With RPBE, we obtain for magnesium silicon nitride (P3m1) (+1% biaxial strain in the (0001) plane) a total energy per atom referenced to zero strain of 2.285 meV atom⁻¹ and an avg. in-plane stress (+ = tension) of 3.314 GPa.
With DFT-PBEsol, we obtain for GeSb2Se4 (R-3m) (+2.25% shear strain between [11-20] and [0001]) a total energy per atom referenced to zero strain of 1.380 meV atom⁻¹ and a σ_shear of 0.824 GPa.